Calculated properties

According to r²SCAN, the Ta-Ni-Ir-Al compound TaNiIrAl in F-43m has a formation enthalpy of -0.62 eV per atom.
At the r²SCAN level, the Co-Pt compound Co4Pt in Imma shows a formation enthalpy of -0.04 eV per atom.
According to r²SCAN, Li3Dy2HoSe6 in C2/m has a formation enthalpy of -1.96 eV per atom.
According to r²SCAN, U2C2S in C2/c has a formation enthalpy of -0.92 eV per atom.
At the r2SCAN+U level, Cl4La3O4Pu in Pmm2 shows a formation enthalpy of -3.46 eV per atom.
According to r2SCAN+U, Mn2O3 (dimanganese trioxide) in R-3 has a formation enthalpy of -1.99 eV per atom. In experiments on Mn2O3 (cubic, Ia-3), the formation enthalpy is -959 kJ/mol.
At the r²SCAN level, cesium potassium neptunium fluoride (Cs2KNpF6) in R-3m shows a formation enthalpy of -3.39 eV per atom.
According to r²SCAN, the Zr-Ta-Rh compound Zr2TaRh3 in Immm has a formation enthalpy of -0.76 eV per atom.
At the r²SCAN level, rubidium iron tantalum selenide (RbFeTaSe3) in P21/m shows a formation enthalpy of -0.95 eV per atom.
At the r2SCAN+rVV10 level, potassium thallium chloride (K4Tl3Cl8) in C2/m shows a formation enthalpy of -1.68 eV per atom.
According to r²SCAN, BaF7SbZn in P21/c has a formation enthalpy of -3.02 eV per atom.
At the r²SCAN level, molybdenum nickel phosphide (MoNi3P2) in Pmc21 shows a formation enthalpy of -0.56 eV per atom.
According to r²SCAN, yttrium titanium iridium germanide (Y2TiIr3Ge4) in P-4m2 has a formation enthalpy of -0.81 eV per atom.
At the r²SCAN level, the Nb-Mo-Ru compound Nb3MoRu in Cmcm shows a formation enthalpy of -0.25 eV per atom.
At the r²SCAN level, the Mg-Pt-Au compound Mg4PtAu3 in P4/mmm shows a formation enthalpy of -0.68 eV per atom.
According to r²SCAN, the Y-Zr-Au compound YZrAu6 in Pmm2 has a formation enthalpy of -0.65 eV per atom.
According to r2SCAN+rVV10, yttrium ruthenium chloride (Y4RuCl4) in C2/c has a formation enthalpy of -1.78 eV per atom.
At the r²SCAN level, the Pd-Ag-Ga compound Pd6Ag3Ga in P21/m shows a formation enthalpy of -0.23 eV per atom.
According to r2SCAN+U, indium neptunium chloride (In3NpCl6) in P21/c has a formation enthalpy of -1.52 eV per atom.
According to r2SCAN+rVV10, barium manganese uranium sulfide (Ba3MnU2S9) in P-3m1 has a formation enthalpy of -1.93 eV per atom.
According to r²SCAN, titanium tantalum aluminum nitride (Ti3TaAl2N2) in P3m1 has a formation enthalpy of -1.17 eV per atom.
According to r2SCAN+U, potassium lanthanum plutonium oxide (K2LaPu3O12) in C2/m has a formation enthalpy of -2.65 eV per atom.
At the r²SCAN level, Am3B6O16Si2 in P-1 shows a formation enthalpy of -2.83 eV per atom.
According to r2SCAN+rVV10, Cs2U3Se8 in C2/m has a formation enthalpy of -1.43 eV per atom.